DFT results

Mg5Rh2Ir in I4/mmm was studied in r2SCAN meta-GGA, where its unscreened plasma energy of the conduction electrons equals 4.44 eV, its minimum unscreened plasma energy over polarizations equals 4.02 eV, its lowest volume plasmon energy Ep equals 14.48 eV, its negative of the ratio of the real to the imaginary part of the permittivity at 633 nm equals 0.44, its solar-weighted absorptance of an optically thick sample equals 35 % and its T_lum (film thickness 10 nm) equals 27 %.